Sc4AuAg2Cd (space group R-3m), +3% uniaxial strain along [0001], other dimensions held by GGA-PBEsol => calculated bandgap 0.00 eV